Computed values

sheet of NbOI2-type TaOClI, Cl side up and I side down, energy-minimized from a polar starting model; r²SCAN (remark: the same calculation in r2SCAN+rVV10 missed its lab check; it has no polar well); metal off-centering along the M–O chain direction: 0.000 Å